First-principles data

At the r2SCAN meta-GGA level, CsInBr3 (space group R-3) shows a calculated band gap Eg of 1.14 eV.
According to DFT (PBEsol), SrPtO3 (110) (space group Cmcm) (9.2-Å-thick slab) has a surface energy σ of 1.50 J/m².
At the r2SCAN meta-GGA level, Cu2Al3 (11-20) (space group P-3m1) (6.1-Å-thick slab) shows a calculated band gap Eg of 0.00 eV.
At the DFT (PBEsol) level, Ni2InSn3 (space group Pn-3m) shows a formation energy from the elements of -0.24 eV atom⁻¹.
According to TASK, KCl2 (010) (space group C2/m) (10.8-Å-thick slab) has a CBM depth below vacuum of 3.31 eV.
At the r²SCAN+SOC level, In substituting for Al (4-fold site) in CaPtAl4 (space group P21/m) (1 in 16) shows an average DOS within approximately ±0.4 eV of the Fermi level of 0.301 states/eV per atom.
At the DFT (PBEsol) level, the Sb_{P} defect in Rh4SiP (space group R-3m) (1-in-4 replacement) shows an average DOS within approximately ±0.4 eV of the Fermi level of 0.589 states/eV per atom.
According to r2SCAN meta-GGA, the neutral V_{K} defect in KMg2Cd2As3 (space group R-3m) (relative to the pure elements, supercell of 32 atoms) has a ΔEf of 2.50 eV.